| formula | space group | system | functional | result | observed |
|---|---|---|---|---|---|
| ZnSnAsP | Cc | at 600 K | DFT (r2SCAN) | lattice thermal conductivity 9.9 W m⁻¹ K⁻¹; isotope-pure lattice thermal conductivity (LTC) 10 W m⁻¹ K⁻¹; κph with boundary scattering for 100 nm grains 4.0 W m⁻¹ K⁻¹; lattice contribution to the thermal diffusivity 5.8 mm²/s; constant-volume volumetric heat capacity ρc_v 1.70 MJ/(m³ K); mode-heat-capacity-weighted average anharmonic linewidth as a percentage of frequency 2.0 | - |
| ordered Hg0.2Cd0.8Te | R3m | T/K = 300 | r²SCAN+rVV10 | a-axis phonon thermal conductivity κph 1.5 W m⁻¹ K⁻¹; lattice contribution to the b-axis thermal conductivity 1.5 W m⁻¹ K⁻¹; phonon thermal conductivity parallel to c 1.0 W m⁻¹ K⁻¹ | - |
| Ru2CrGe | Fm-3m | at 600 K | DFT (r2SCAN) | lattice thermal conductivity 13 W m⁻¹ K⁻¹; isotope-pure lattice thermal conductivity (LTC) 14 W m⁻¹ K⁻¹; κph with boundary scattering for 100 nm grains 11 W m⁻¹ K⁻¹; lattice contribution to the thermal diffusivity 4.2 mm²/s; constant-volume volumetric heat capacity ρc_v 3.06 MJ/(m³ K); mode-heat-capacity-weighted average anharmonic linewidth as a percentage of frequency 0.67 | - |
| Li2MgO4Si | P21/c | T/K = 600 | DFT (r2SCAN) | a-axis phonon thermal conductivity κph 5.5 W m⁻¹ K⁻¹; lattice contribution to the b-axis thermal conductivity 4.9 W m⁻¹ K⁻¹; phonon thermal conductivity parallel to c 5.4 W m⁻¹ K⁻¹ | - |
| O6PtRuSr2 | C2/m | T/K = 600 | DFT (r2SCAN) | lattice thermal conductivity 2.8 W m⁻¹ K⁻¹; isotope-pure lattice thermal conductivity (LTC) 2.8 W m⁻¹ K⁻¹; κph with boundary scattering for 100 nm grains 2.2 W m⁻¹ K⁻¹; lattice contribution to the thermal diffusivity 0.98 mm²/s; constant-volume volumetric heat capacity ρc_v 2.87 MJ/(m³ K); mode-heat-capacity-weighted average anharmonic linewidth as a percentage of frequency 4.9 | - |
| NaSr3Gd(PO4)3F | P-3 | at 300 K | DFT (r2SCAN) | a-axis phonon thermal conductivity κph 1.3 W m⁻¹ K⁻¹; lattice contribution to the b-axis thermal conductivity 1.3 W m⁻¹ K⁻¹; phonon thermal conductivity parallel to c 1.5 W m⁻¹ K⁻¹ | - |
| CrF6V | R-3 | T/K = 300 | r²SCAN+U | a-axis phonon thermal conductivity κph 11 W m⁻¹ K⁻¹; lattice contribution to the b-axis thermal conductivity 11 W m⁻¹ K⁻¹; phonon thermal conductivity parallel to c 17 W m⁻¹ K⁻¹ | - |
| BGaO4Sn | Pnma | T/K = 600 | DFT (r2SCAN) | a-axis phonon thermal conductivity κph 2.2 W m⁻¹ K⁻¹; lattice contribution to the b-axis thermal conductivity 3.8 W m⁻¹ K⁻¹; phonon thermal conductivity parallel to c 2.1 W m⁻¹ K⁻¹ | - |
| Al2O3 | C2/m | at 600 K | DFT (r2SCAN) | a-axis phonon thermal conductivity κph 13 W m⁻¹ K⁻¹; lattice contribution to the b-axis thermal conductivity 15 W m⁻¹ K⁻¹; phonon thermal conductivity parallel to c 9.7 W m⁻¹ K⁻¹ | - |
| ordered AgAlTe1.5Se0.5 | C2 | T/K = 300 | r²SCAN+rVV10 | lattice thermal conductivity 1.1 W m⁻¹ K⁻¹; isotope-pure lattice thermal conductivity (LTC) 1.1 W m⁻¹ K⁻¹; κph with boundary scattering for 100 nm grains 0.75 W m⁻¹ K⁻¹; lattice contribution to the thermal diffusivity 0.80 mm²/s; constant-volume volumetric heat capacity ρc_v 1.36 MJ/(m³ K); mode-heat-capacity-weighted average anharmonic linewidth as a percentage of frequency 3.6 | - |
| BiGeTe3 | P-31m | T/K = 300 | r²SCAN+rVV10 | lattice thermal conductivity 2.0 W m⁻¹ K⁻¹; isotope-pure lattice thermal conductivity (LTC) 2.0 W m⁻¹ K⁻¹; κph with boundary scattering for 100 nm grains 1.3 W m⁻¹ K⁻¹; lattice contribution to the thermal diffusivity 1.7 mm²/s; constant-volume volumetric heat capacity ρc_v 1.18 MJ/(m³ K); mode-heat-capacity-weighted average anharmonic linewidth as a percentage of frequency 1.7 | - |
| BaO9Ti4 | Pmmn | T/K = 300 | DFT (r2SCAN) | lattice thermal conductivity 2.4 W m⁻¹ K⁻¹; isotope-pure lattice thermal conductivity (LTC) 2.4 W m⁻¹ K⁻¹; κph with boundary scattering for 100 nm grains 2.2 W m⁻¹ K⁻¹; lattice contribution to the thermal diffusivity 0.95 mm²/s; constant-volume volumetric heat capacity ρc_v 2.52 MJ/(m³ K); mode-heat-capacity-weighted average anharmonic linewidth as a percentage of frequency 4.0 | thermal conductivity 0.02 W/(cm K), or 2 W/(m K) (ceramic, 298 K) |
| In2S2Se2Zn | P1 | T/K = 300 | r²SCAN+rVV10 | lattice thermal conductivity 6.0 W m⁻¹ K⁻¹; isotope-pure lattice thermal conductivity (LTC) 6.1 W m⁻¹ K⁻¹; κph with boundary scattering for 100 nm grains 3.1 W m⁻¹ K⁻¹; lattice contribution to the thermal diffusivity 3.9 mm²/s; constant-volume volumetric heat capacity ρc_v 1.53 MJ/(m³ K); mode-heat-capacity-weighted average anharmonic linewidth as a percentage of frequency 1.3 | - |
| CeCl6Cs2 | P-3m1 | T/K = 300 | r²SCAN+rVV10 | a-axis phonon thermal conductivity κph 0.56 W m⁻¹ K⁻¹; lattice contribution to the b-axis thermal conductivity 0.56 W m⁻¹ K⁻¹; phonon thermal conductivity parallel to c 0.43 W m⁻¹ K⁻¹ | - |
| AgCu2VSe4 | P-42m | at 300 K | DFT (r2SCAN) | a-axis phonon thermal conductivity κph 4.0 W m⁻¹ K⁻¹; lattice contribution to the b-axis thermal conductivity 4.0 W m⁻¹ K⁻¹; phonon thermal conductivity parallel to c 2.7 W m⁻¹ K⁻¹ | - |
| Ba2BiMgSb | Cmc21 | T/K = 600 | r²SCAN+rVV10 | a-axis phonon thermal conductivity κph 1.0 W m⁻¹ K⁻¹; lattice contribution to the b-axis thermal conductivity 0.59 W m⁻¹ K⁻¹; phonon thermal conductivity parallel to c 0.76 W m⁻¹ K⁻¹ | - |